Calculated properties

## ordered InTe0.5Se0.5 in R3m
PBE+D3(BJ) results
remark: without LO-TO splitting
highest phonon wavenumber at q = 0 (without LO–TO splitting): 208 cm-1

## BiSbSeTe2 in C2/m
PET-OMAD-S+D3(BJ) (machine-learned potential) results
remark: without LO-TO splitting
highest phonon wavenumber at q = 0 (without LO–TO splitting): 165 cm-1

## YSc2N3 in I4/mmm
GGA-PBEsol results
remark: without LO-TO splitting
highest phonon wavenumber at q = 0 (without LO–TO splitting): 588 cm-1

## ZrCdN2 in R-3m
GGA-PBEsol results
remark: without LO-TO splitting
highest phonon wavenumber at q = 0 (without LO–TO splitting): 586 cm-1